Computed values

1. CsK2CeCl6 (R3): PBEsol total magnetic moment per atom 0.10 μ_B/atom
2. CuCd2As2O8 (P-1): r2SCAN total magnetic moment per atom 0.08 μ_B/atom
3. VInAsF6 (P3): mBJ total magnetic moment per atom 0.33 μ_B/atom
4. NbNi (P4/mmm), in the unit cell of NbPt: TPSS total magnetic moment per atom 0.00 μ_B/atom
5. Mn4Pd (I4/mmm): PBEsol+SOC (remark: not the ground state) total magnetic moment per atom 0.47 μ_B/atom
6. Ba2IrNi (R3m): LDA total magnetic moment per atom 0.00 μ_B/atom
7. MgCrCl6 (R-3): HSEsol total magnetic moment per atom 0.25 μ_B/atom
8. Nb10FeCo (I4/mmm): BLYP total magnetic moment per atom 0.08 μ_B/atom